DFT results

1. SrTaNO2 in C2/m: PBEsol shortest interatomic distance involving Ta 1.929 Å
2. ScTaO4 in C2/c, No. 15: PBEsol shortest interatomic distance involving Ta 1.880 Å